Computed values

[transition-state theory on rev-vdW-DF2//r²SCAN+rVV10 (no better than guessing on published processes)] bare Cu(111) versus amorphous Si3N4 with 4.3 NH2 and 4.3 NH per nm², initial uptake of tetrakis(tert-butoxo)hafnium after the inhibitor aniline (100 Pa; a full layer wherever it stays), precursor at 10 Pa (remark: this method missed its lab check on sticking probabilities; first steps on ideal surfaces, not a film's selectivity; one patch of a glass that a learned potential made; the limits are for a further step that takes 1 s or no time; the slab has a lower form; this approach missed its lab check on selectivity; uptake on Cu(111) is rough): log10 uptake-rate ratio, Cu(111) over Si₃N₄, at 250 °C (lower bound) = -3.2, log10 uptake-rate ratio, Cu(111) over Si₃N₄, at 350 °C (lower bound) = -4.1, upper end of the range of log10(rate on Cu(111) / rate on Si₃N₄) for uptake at 250 °C = -0.3, upper end of the range of log10(rate on Cu(111) / rate on Si₃N₄) for uptake at 350 °C = 0.2